Computed values

| crystal | symmetry | case | theory | result |
|---|---|---|---|---|
| WTiN | #10 | - | HISS | near-Fermi-level density of states (DOS, window half-width ≈ 0.2 eV) 0.350 states/eV per atom |
| MgZr3 | I4/mmm | - | PBEsol | near-Fermi-level density of states (DOS, window half-width ≈ 0.2 eV) 0.777 states/eV per atom; average vF 2.642 10⁵ m/s; direction-averaged Drude plasma frequency 2.500 eV; Drude plasma frequency for light polarized in the basal plane 2.597 eV; direction-averaged resistivity scaling figure of merit (ρ0λ) 27.17 10⁻¹⁶ Ω m²; basal-plane resistivity scaling figure of merit (ρ0λ) 25.97 10⁻¹⁶ Ω m² |
| Ti2MoGa | #123 | on the lattice of Ti2MoAl | LDA | near-Fermi-level density of states (DOS, window half-width ≈ 0.2 eV) 0.672 states/eV per atom; average vF 3.545 10⁵ m/s |
| TiMoSi2 | #12 | on the lattice of TiNbSi2 | WC | near-Fermi-level density of states (DOS, window half-width ≈ 0.2 eV) 0.696 states/eV per atom; average vF 4.447 10⁵ m/s |
| V3CuN | #221 | - | LAK | near-Fermi-level density of states (DOS, window half-width ≈ 0.2 eV) 0.976 states/eV per atom |
| Pt2Te2SeS | #6 | - | HSE06 | near-Fermi-level density of states (DOS, window half-width ≈ 0.2 eV) 0.136 states/eV per atom |
| Y2AuIn | #123 | - | AM05 | near-Fermi-level density of states (DOS, window half-width ≈ 0.2 eV) 0.622 states/eV per atom |
| TiNiGa | #189 | +0.5% biaxial strain in the (10-10) plane | r2SCAN+SOC | near-Fermi-level density of states (DOS, window half-width ≈ 0.2 eV) 0.557 states/eV per atom; energy relative to the unstrained structure 0.617 meV/atom; mean biaxial stress (tension positive) 1.343 GPa |